few-layer WSe2 (N = 3) in the AbA CaC AbA configuration, stacking sequence read from the bottom up, capital letters denote anions by rev-vdW-DF2 (remark: not checked against measurements; sensitive to the choice of valence shells) → interlayer binding energy (per interface) 22.38 meV/Å²
a 5-layer stack of WS2 in AbA BcB CaC BcB AbA stacking, sites lettered from the bottom, anions in capitals by rev-vdW-DF2 (remark: not checked against measurements; this method probably binds layers somewhat too strongly) → interlayer binding energy (per interface) 22.55 meV/Å²